With DFT-PBEsol, we obtain for the InGaS3(010) surface (space group Cm) (slab thickness = 7.7 Å) an E_vac − E_VBM of 6.3 eV.